DFT results

PET-OMAD-S (machine-learned potential) run on TaW3 in Immm, -2% biaxial strain in the (001) plane finished: V/N = 15.8 Å3/atom
r2SCAN+rVV10 run on Fr2CsK3Br6 in C2/m finished: V/N = 41.4 Å3/atom
hybrid DFT (HSE06) run on PdAlTe4 in C2/m, -1.6% biaxial strain in the (001) plane finished: V/N = 25.5 Å3/atom
DFT (PBEsol) run on CsGeSbI6 in P312 finished: V/N = 48.4 Å3/atom